Computed values

Mn3Fe3PtCo (space group P4mm, #99), (001) in-plane biaxial strain of -0.75% by PBEsol (remark: doubtful) → average volume per atom 11.0 A^3/atom
Hf2TiPd2Ni2P4 (space group Pm, #6), pressure: 8 GPa by PET-OMat-S (machine-learned potential) → average volume per atom 14.6 A^3/atom
In6GaAs6Sb (space group R3m, #160), (0001) in-plane biaxial strain of +2.4% by r2SCAN → average volume per atom 29.6 A^3/atom
PtAg (space group R-3m), +0.5% biaxial strain in the (0001) plane by MS1 → average volume per atom 15.7 A^3/atom